{"compound": "Sr2Ca2Mg2P2BiSb", "space_group": "Cm", "method": "HSE", "E_mix (ref. SrCaMgPSb and SrCaMgPBi, both Cmc21) [meV atom⁻¹]": 0.737}